compound, method, remark, result
PdCoO2(01-12)/hexagonal gallium nitride (0001)A junction, r²SCAN+rVV10, this method failed a lab check: work of separation, W_sep 1.99 J m-2
NbAu2(11-20)/beryllium telluride (110) junction, r²SCAN+rVV10, this method failed a lab check: work of separation, W_sep 1.55 J m-2
"calcium fluoride (110)/Ge2ON2(110) junction, fit 2", r²SCAN+rVV10, -, W_sep 1.07 J m-2; d_min (film–substrate) 1.87 Å; interface dipole barrier -2.46 eV
trinickel phosphide (101)/hafnium diboride (10-11) junction, r²SCAN+rVV10, -, W_sep 4.06 J m-2; d_min (film–substrate) 2.00 Å; work function difference (Ni3P minus HfB2) 0.675 eV